Simulation summary

Q: What does LAK on r2SCAN geometries give for a Ga atom (bonded to 5 O; 3.86 Å from the defect) at an O vacancy holding one H (charge +1; as H on metal; the missing O was bonded to 1 In, 1 Ga and 1 Zn; nearest metals In at 1.9 Å, Ga at 2.3 Å, Zn at 2.4 Å, In at 2.8 Å and In at 3.4 Å) in amorphous InGaZnO4 (remark: such values missed their lab check; a learned potential made the glass)?
A: The quadrupole coupling C_Q of ⁷¹Ga is -20.9 MHz.

Task: estimate the DFT-r2SCAN result for an In atom (neighbours O at 2.09, 2.10 and 2.13 Å; nearest metal Zn at 3.06 Å; 2.38 Å from the defect) with the most spin in its sphere at an O vacancy holding two H (charge +1; as one H on metal and a hydroxyl; the missing O was bonded to 2 In and 1 Ga; nearest metals Ga at 1.9 Å, In at 2.4 Å, In at 2.5 Å, Zn at 3.2 Å and Zn at 3.7 Å) in amorphous oxide with a metal composition of In:Ga:Zn = 5:1:6 (remark: a learned potential made the glass; this form is never the stable one in HSE06).
Answer: net s spin on the atom (in its PAW sphere) 0.204 electrons, net p spin on the atom (in its PAW sphere) 0.111 electrons and net d spin on the atom (in its PAW sphere) -0.007 electrons

Task: estimate the optB88-vdW//rev-vdW-DF2 result for the surface reaction NH3(ads) + Cl(ads) → NH2(ads) + HCl(ads) on Al/Co-terminated CoAl(110) (remark: the same calculation in rev-vdW-DF2 missed its lab check).
Answer: activation barrier from the separately adsorbed reactants 1.67 eV

Q: What does DD-PBE0 give for a H2 molecule at an interstitial site in amorphous InGaZnO with an In:Ga:Zn ratio of 10:1:1 (remark: a learned potential made the glass; not checked against measurements)?
A: The standard deviation over sites beside voids of the lowest single-hop barrier (charge 0, from H2 to one H on metal and a hydroxyl) is 0.18 eV and the standard deviation over sites beside voids of the lowest single-hop barrier (charge 0, H2 moves to another place) is 0.23 eV.

Task: estimate the DFT-PBEsol result for TaN(001)/a-HfO2/TaN(001) stack with an interstitial H (in the electrode, 3.2 Å from interface 1, 8.0×10¹³ cm⁻²) (remark: one site in one model; includes a wider rearrangement of the stack; only its sign was checked against measurements).
Answer: shift of the electron barrier (positive if the effective work function rises) -0.02 eV

Q: What does DFT-r2SCAN give for an O atom (bonded to 2 In and 1 Zn at 2.03 to 2.08 Å) in amorphous oxide with a metal composition of In:Ga:Zn = 1:1:2 (quenched structure 4, no defects) (remark: such values missed their lab check; a learned potential made the glass)?
A: The quadrupole coupling C_Q of ¹⁷O is 5.26 MHz and the field-gradient asymmetry η is 0.41.

Task: estimate the transition-state theory on optB88-vdW//r2SCAN+rVV10 result for the reaction acetone → acetone* (bound by its C and its O) on amorphous Al2O3 surface bearing 7.2 OH groups per nm² (supercell area 1.11 nm², p_gas = 10 Pa) (remark: r2SCAN+rVV10 missed its lab check on sticking probabilities; a lower path may exist; includes a surface proton's move; one patch of a glass that a learned potential made; the slab has a lower form).
Answer: Arrhenius activation energy of the reaction from the adsorbed state (250 °C) 1.12 eV, log10 of the rate constant of the reaction from the adsorbed state in s⁻¹ (250 °C) 1.2 and log10 of the forward rate per site in s⁻¹, ignoring the reverse reaction (250 °C) -2.4

Q: What does r2SCAN+rVV10 give for the reaction O-H* + Ru(EtCp)2 → O-Ru(EtCp)* + EtCpH (Ru(EtCp)2 = bis(ethylcyclopentadienyl)ruthenium) at a full inhibitor layer of pivalic acid (bound by tBuCOOH + OH* → C5H9O2* + H2O; 2.8 per nm²), less one molecule per cell, on amorphous SiO2 surface bearing 4.1 OH groups per nm² (1.45 nm² of surface per supercell) (remark: an unconfirmed saddle; one patch of a glass that a learned potential made; the slab has a lower form)?
A: The Bader charge of the reacting O atom at the transition state is -1.46 e, the Bader charge of the reacting H atom at the transition state is 0.48 e, the Bader charge of the reacting Ru atom at the transition state is 0.79 e and the Bader charge of the reacting C atom at the transition state is -0.20 e.

Q: What does a collision-limit estimate on CCSD(T)//PBE0-D3(BJ) with Lindemann falloff give for the gas-phase reaction AlFI2 → AlI2 + F (remark: not checked against measurements)?
A: The log10 of an upper bound on the rate constant in s⁻¹ (300 °C, in 100 Pa of N2) is -42.6.

Task: estimate the ωB97X-D3(BJ) result for gaseous NbO2(OH)⁻ (doublet, anion of: hydroxodioxoniobium).
Answer: Hirshfeld charge on the Nb atom 0.48 e, Hirshfeld charge on each lone O on the central Nb -0.58 e, Hirshfeld charge on the hydroxo ligand -0.33 e, Hirshfeld spin population on the Nb atom 0.97, Hirshfeld spin population on each lone O on the central Nb 0.01 and Hirshfeld spin population on the hydroxo ligand 0.01

Task: estimate the a collision-limit estimate on ωB97M(2)//PBE0-D3(BJ) result for the gas-phase reaction Mn(guan)2 → Mn(guan) + guan (guan: N,N'-diisopropyl-2-dimethylamidoguanidinato) (remark: not checked against measurements).
Answer: log10 of an upper bound on the high-pressure rate constant in s⁻¹ (200 °C) -21.0, log10 of an upper bound on the high-pressure rate constant in s⁻¹ (300 °C) -13.5 and log10 of an upper bound on the high-pressure rate constant in s⁻¹ (400 °C) -8.2

Task: estimate the r2SCAN+rVV10 result for the reaction C2H3O2* + H2O → AcOH + OH* at a full inhibitor layer of acetic acid (bound by AcOH + OH* → C2H3O2* + H2O; 3.4 per nm²) on amorphous WO3 with 4.1 OH per nm² (a model of tungsten's native oxide) (1.46 nm² cell) (remark: this method missed its lab check on layers' densities and losses; a higher saddle may lie on the way; one patch of a glass that a learned potential made; other bonds change too).
Answer: activation barrier (from the adsorbed state) 1.78 eV